DFT results

Within rev-vdW-DF2, Sn replacing Al in orthorhombic AlGaNiRu (Pmmm, orthorhombic) (1 out of 8) (remark: doubtful: it includes the strain energy of another functional's geometry) is found to have a ΔE$_{sub}$ of 1.99 eV.
Within MACE-MPA-0 (machine-learned potential), a Hg substitutional (site 1 of 4) in trigonal Al (P31m, trigonal) (1 out of 54) is found to have a ΔE$_{sub}$ of 0.69 eV.
Within r²SCAN+rVV10, Pt replacing Pd in orthorhombic PdMg$_2$O$_4$ (Cmmm, orthorhombic) (1 out of 4) is found to have a ΔE$_{sub}$ of -0.24 eV.
Within r²SCAN+SOC, Cu replacing Pd in monoclinic GaPdY$_2$ (P2$_1$/m, monoclinic) (1 out of 8) (remark: doubtful: it includes the strain energy of another functional's geometry) is found to have a ΔE$_{sub}$ of 1.34 eV.